First-principles data

Compound & Symmetry & Method & Remark & net magnetic moment μ [μ_B/atom] \\
\hline
ScZr2B4C & R-3m & r2SCAN meta-GGA & - & 0.0 \\
SrAc2MoO6 & P21/c & r2SCAN meta-GGA & - & 0.0 \\
Li3UN3 & Pm-3m & r2SCAN meta-GGA & - & 0.0 \\
Nb3Si2B2 & Immm & r2SCAN meta-GGA & - & 0.0 \\
CaMgHf3C2O3 & R3m & r2SCAN meta-GGA & - & 0.0 \\
KAu11Ga20 & P-3m1 & r2SCAN+rVV10 & - & 0.0 \\
zinc cobaltite (ZnCo2O4) & R3m & r2SCAN meta-GGA & the magnetic order is undecided & 0.3 \\
Zr2SbN & P63/mmc & r2SCAN meta-GGA & - & 0.0 \\